DFT results

crystal; theory; remark; log10 of the reverse rate coefficient in s⁻¹ per surface site at 300 °C, for unit coverages of the reacting species
the reaction AlHF* → AlH* + F* on Rh(111); harmonic transition-state theory on r²SCAN+rVV10//rev-vdW-DF2; "the same calculation in rev-vdW-DF2 missed its lab check on barriers; the slab's lower magnetic state isn't used"; 11.3